Computed values

NiAg6Al2 in I4/mmm, No. 139 by r2SCAN -> density 8.90 g/cm³, energy above competing phases 30 meV/atom, cohesive energy 3.39 eV/atom, states at Fermi level 0.25 per eV per atom
ordered Hf0.5Zr0.5O2 in P2/c, No. 13 by r2SCAN -> net magnetic moment 0.0 μB per atom
Ca3Cd2O5 in Immm by r²SCAN+rVV10 -> formation energy -2.5 eV per atom
Ba2Al9 in Cmcm by r2SCAN -> shear modulus 32 GPa, Young's modulus 81 GPa
ScSbSi2S6 in R3, No. 146 by HSE06 -> theoretical band gap 2.2 eV
(100) MgZn2TeSe2 surface in Cmc2_1, No. 36 by r²SCAN+rVV10 -> surface energy 0.5 J/m²
ordered Hf0.5Zr2.5N2 in C2/m, No. 12 by r2SCAN -> density 7.93 g/cm³, energy above competing phases 52 meV/atom, cohesive energy 6.97 eV/atom, states at Fermi level 0.49 per eV per atom
MnRhB2 in P2_1/c, No. 14 by r2SCAN -> bulk modulus 235 GPa